{"formula": "Pd3CuAl2", "sg": "P4/mmm", "xc": "r2SCAN", "average volume per atom [Å3/atom]": 13.8}